Computed values

Q: What does HSE06 on r2SCAN geometries give for an O atom (bonded to 4 In; 3.96 Å from the defect) at interstitial H (charge -1; as a hydroxyl; nearest metals In at 2.6 Å, In at 2.7 Å, In at 2.8 Å, In at 2.8 Å and In at 2.9 Å) in am-In2O3 (remark: such values missed their lab check; a learned potential made the glass; metals trap two of the electrons, and in HSE06 such forms are almost never as stable as charge +1; includes a lasting rearrangement of the glass; the sign means little, as η is near 1)?
A: The C_Q(¹⁷O) is 1.68 MHz.

Q: What does DFT-r2SCAN give for a near-interface V_O plus F for SiO2 on Si(001) (interface model 3) (0.3 Å from interface 1 on the Si side) (remark: one site in one model; the same calculation in HSE06 missed its lab check)?
A: The Et − Ev (+1/-1), Si is 0.68 eV.

Q: What does DFT-HSE06 give for a Ga atom (bonded to 4 O at 1.87 to 1.92 Å; 3.3 Å from the defect's centre; 0.5 Å into the amorphous InGaZnO4 from the interface) at a Ga vacancy with added 2 H (charge +1; 2.0 Å into the amorphous InGaZnO4 from the interface) in a stack of amorphous Al2O3 on amorphous InGaZnO4 (remark: one small model of the interface; includes a wider rearrangement of the stack)?
A: The ground-state IAO charge of Ga is 1.05 e.

Q: What does LAK ΔSCF on r2SCAN geometries give for an O atom (neighbours Zn at 1.95 Å (which has 4 O), Zn at 2.02 Å (4 O), Zn at 2.03 Å (4 O), Zn at 2.34 Å (3 O); 2.5 Å from the defect) at an O vacancy holding one H (charge -1; as H on metal; the missing O was bonded to 1 In and 3 Zn; nearest metals Zn at 1.7 Å, Zn at 1.9 Å, In at 2.1 Å, Zn at 2.6 Å and Zn at 2.9 Å) in amorphous oxide of In and Zn in the atomic ratio 1:5 (remark: not checked against measurements; a learned potential made the glass; it may ionize in a larger cell; metals trap two of the electrons, and in HSE06 such forms are almost never as stable as charge +1; without the cell's charged background, about 0.2 eV higher per unit of positive charge)?
A: The O 1s core-level shift (CLS) from the mean O binding energy in the pristine film is -0.61 eV.

Q: What does DFT-PBEsol give for the band of the antisymmetric Si-C stretch of CH3 bonded to Si (mixed with the rock of CH3 bonded to Si; one mode per cell) at the reacting site after the step SiMe3Cl → SiMe3* + Cl* on bare α-Al2O3(0001) (1.4 nm² cell) (remark: other bonds also changed, which the equation doesn't show; the product may have lower forms)?
A: The average bond length for the stretching mode is 1.854 Å.

Task: estimate the ωB97M-V//r2SCAN+rVV10 result for the etch reaction NiO(s) + 2 HCl(g) + PMe3(g) → NiCl2(PMe3)(g) + H2O(g) of NiO (bulk) (Fm-3m) (remark: only r2SCAN+rVV10 has a lab check's verdict; a structure isn't fully relaxed; another spin state is close in energy).
Answer: net reaction energy per atom removed -0.23 eV

Task: estimate the ωB97M-V/SMD//B3LYP-D4 result for the third saddle point along the reaction coordinate for W–O cleavage by H2PO4⁻ in water (WO3 modeled as a WO2(OH)-OWO2OH cluster) (3 further explicit waters, etchant at 1 mol/L, a path on which the metal first binds the new group; at this point: W-O breaks).
Answer: Wiberg bond order between the central W and the leaving O 0.07, IAO atomic charge at the W centre 2.06 e and intrinsic atomic orbital (IAO) charge of the departing oxygen -0.76 e

Q: What does DFT-r2SCAN give for an O atom (bonded to 2 Ga and 1 Zn; 3.92 Å from the defect) at interstitial H (charge -1; as H on metal; nearest metals Zn at 1.7 Å, Zn at 1.7 Å, Ga at 2.6 Å, Ga at 3.0 Å and Zn at 3.6 Å) in amorphous In-Ga-Zn oxide (In:Ga:Zn = 1:3:2) (remark: such values missed their lab check; a learned potential made the glass; usually not the lowest form at this charge)?
A: The C_Q(¹⁷O) is 5.48 MHz and the η (EFG) is 0.74.

Task: estimate the harmonic transition-state theory on RPBE//rev-vdW-DF2 result for the reaction MoF6* → MoF5* + F* on Mo(321) precovered with 10.8 F per nm² (1.11 nm² cell) (remark: any barrier to entering the layer is left out; may be too fast, as any rise to the separated fragments isn't counted).
Answer: log₁₀ of the reaction probability per gas-surface collision at 300 °C, without blocking by the layer -7.5

Q: What does r2SCAN+rVV10 give for a single ruthenium adatom on the (0001) surface of cobalt with quarter-monolayer iodine coverage (remark: not checked against measurements; the search for paths was incomplete; the added element's arrangement is assumed)?
A: The adatom migration barrier for hopping in the second most favourable direction is 0.355 eV.

Q: What does DFT (LDA) give for an α-In2Se3-type monolayer of GaInSe3 (Se-Ga-Se-In-Se from the bottom) (the polar form is the one with its fourfold metal below, in a form with sixfold metals and the middle anion centred (AbCaB), on its own relaxed lattice) (remark: not checked against measurements)?
A: The energy relative to the polar phase is 324.48 meV per 5-atom cell.

Q: What does r2SCAN ΔSCF give for an O atom (neighbours Zn at 1.93 Å (which has 4 O), Zn at 1.96 Å (5 O), Zn at 1.97 Å (4 O), In at 2.08 Å (5 O)) in amorphous 3:2:1 indium-gallium-zinc oxide (quenched sample no. 3, free of defects) (remark: not checked against measurements; a learned potential made the glass)?
A: The O 1s core-level shift (CLS) from the mean O binding energy in the pristine film is 0.29 eV.

Q: What does DFT-PBEsol give for zinc blende GaN with Mg on 25% of the cation sites and Sn on 25% of the cation sites (stress-free, one quasi-random Ga24Mg12Sn12N48 cell) (remark: not checked against measurements)?
A: The a-axis length is 4.659 Å.

Task: estimate the DFT-HSE06 result for copper at the hafnium position (Cu_Hf) in zircon-type HfO4Si (charge +1, spin 2, about C1 symmetry, nucleus: Cu with 5 O at 1.93 to 2.06 Å, part of the defect and with the most spin) (remark: not checked against measurements; a lower, rearranged state exists).
Answer: ⁶³Cu quadrupole coupling constant CQ 12.5 MHz and quadrupole asymmetry parameter 0.65

Task: estimate the r2SCAN on r2SCAN+rVV10 geometries result for a Sn atom (in C6H18N3Sn; bonded to 3 N, and to Ni of the surface) of reacted Sn(NMe2)4 (split into C6H18N3Sn (on Ni and Si) and C2H6N (on Si)) on bare NiSi(010), in the setting Pnma, whose b is the shortest axis (coverage 0.44 per nm²) (remark: the thin slab distorts; the surface is metastable, as it has a lower form; other products may be lower).
Answer: ground-state partial charge on Sn from Bader analysis 1.33 e, Bader charge on Sn in the core-hole state, including the charge of the hole 1.43 e and number of electrons gained by the adsorbate on core-hole formation from Bader analysis, which overestimates the charge transfer 0.73

Task: estimate the DFT-r2SCAN result for the beryllium-boron pair (Be_Ga–B_Ga) in wurtzite GaN (ground-state configuration in each charge state) (remark: not checked against measurements).
Answer: Ω_rel at q = 0 -16.0 Å^3, slope of the defect formation energy versus biaxial strain in the (001) plane (tensile positive) for charge state 0 370 meV/%, rate of change of the formation energy with uniaxial-stress tensile strain along [100], q = 0, lowest value over orientations 123 meV/% and highest slope of formation energy vs. tensile strain among defect orientations, uniaxial stress along [100], charge 0 128 meV/%

Task: estimate the rev-vdW-DF2 result for CH3CH2OH(ads) → CH3CHOH(ads) + H(ads) on Rh(111) at a PF3 precoverage of 3.0 nm⁻² (surface cell area 1.01 nm²) (remark: not checked against measurements).
Answer: energy of reaction with all species adsorbed separately -0.17 eV

Q: What does r2SCAN ΔSCF on r2SCAN+rVV10 geometries give for a C atom (in CH3O; bonded to 3 H and O) of the adsorbed product of the step OH* + MeOH → OMe* + H2O on hydroxylated wurtzite ZnO(0001), with 5.6 bridging OH per nm² (coverage 0.92 per nm²) (remark: the slab has an unscreened polarization field; the slab's own field lowers the top's lines by roughly 0.2 eV against the substrate's; the product may have lower forms)?
A: The C 1s core-level binding energy (CLBE, from the surface's pre-adsorption vacuum level, aligned to one measured peak) is 289.82 eV.

Q: What does optB88-vdW//rev-vdW-DF2 give for AlH3(N(CH3)3) adsorbed on Al/Sc-terminated Al3Sc(111) precovered with 7.7 Br per nm² (surface cell area 1.16 nm²) (remark: a rough estimate, and no saddle; the path's top lies elsewhere)?
A: The ΔE_pen of the molecule through the layer, relative to the free gas-phase molecule is 0.24 eV.

Q: What does harmonic transition-state theory on RPBE//rev-vdW-DF2 give for CH3OH* → CH2OH* + H* on Ir(111) with 1.9 hfac ligands per nm² preadsorbed (1.61 nm² cell, hfac: hexafluoroacetylacetonate)?
A: The log₁₀(k_−1/s⁻¹), reverse step, per site with θ = 1 for each reacting adsorbate, T = 300 °C is 6.4.

Q: What does DFT-r2SCAN give for zirconium at the aluminum position (Zr_Al) in cubic ordered Ga0.25Al0.75P (No. 215) (alloy with an ordered atomic arrangement)?
A: The nearest-neighbour Zr–P distance, charge state 0 is 2.53 Å and the Zr dopant offset from the lattice site at q = 0 is 0.01 Å.

Q: What does rev-vdW-DF2 give for a bilayer of GaSe-type GaInSe2 (Se-In-Ga-Se from the bottom) on ZrSe2 in AbC BaaB stacking (stacking notation starts at the bottom, capitals mark anions, common in-plane lattice imposed on the layers) (remark: not checked against measurements)?
A: The potential step (top vacuum minus bottom vacuum) is 211.1 mV, the frequency of the shearing vibration between rigid layers is 10.6 cm^-1 and the layer-breathing mode (LBM) frequency for rigid layers is 27.2 cm^-1.

Q: What does LAK on r2SCAN geometries give for an In atom (bonded to 5 O; to 6 O without the defect; 2.53 Å from the defect) at an O vacancy (charge +2; the missing O was bonded to 1 In and 2 Ga; nearest metals Ga at 1.8 Å, Ga at 2.3 Å, In at 2.5 Å, In at 3.1 Å and In at 3.4 Å) in amorphous oxide of In and Ga in the atomic ratio 1:1 (remark: such values missed their lab check, which had only other elements; a learned potential made the glass)?
A: The ¹¹⁵In C_Q is 93 MHz.

Task: estimate the RPBE//rev-vdW-DF2 result for the reaction (CH3)2NNH2* → CH3N(CH2)NH2* + H* on Ru(0001) precovered with 2.9 PF3 per nm² (1.02 nm² cell) (remark: any barrier to entering the layer is left out).
Answer: TS energy vs. gas-phase reactant 0.26 eV